Calculated properties

* bare Cu2O(111) surface, surface Cu atom (bonded to O; 1.1 Å below the adsorbate-free surface's top heavy atom; one of 4 alike) beside reacted SiHMe3 (split into C3H9Si (on O) and OH (with O from the slab, with no bond to the surface)), coverage 0.81 per nm²: PBEsol ΔSCF on r2SCAN+rVV10 geometries (remark: its lab check passed, but had no case like this; another termination may be more stable; the surface is metastable, as it has a lower form; includes a rearrangement of the slab; other products may be lower; less sure for a transition metal in a compound) ΔEB(Cu 2p3/2) relative to the substrate line 0.18 eV